DFT results

According to PBEsol, B3 aluminium phosphide (at 6 GPa) has a theoretical band-gap energy of 1.32 eV. Measurements on AlP (zincblende, F-43m) at ambient pressure find a band gap of 2.45 eV (298 K, indirect).
According to HSEsol, TiZr2O6 (P-3m1) has a theoretical band-gap energy of 3.46 eV.